Computed values

When the (100) surface of Cs2AgAuCl2Br4 in I4/mmm (15.1 Å film) is calculated with r2SCAN, the ionization potential (IP) is 6.30 eV.
We ran r2SCAN on a (001) film of Sc6Ag5Sn (about 7 Å thick ({110} on the underlying cubic axes), with Cd for the outermost Ag) and found that its density of states within about 0.2 eV of the Fermi energy is 1.085 states/eV per atom.
When an AlBiO₃(100) slab in Pnma (slab thickness = 8.1 Å) is calculated with BEEF-vdW, the E_vac − E_CBM is 3.29 eV.
We ran HSE06 on Mg₆S₅Se in C2/m and found that its lattice parameter a is 6.419 Å, its lattice constant b is 11.12 Å, its unit-cell edge length c is 6.417 Å, its ρ_calc is 2.962 g/cc, its average nearest-neighbor distance is 2.582 Å and its angle β between the conventional lattice vectors a and c is 109.5 degrees.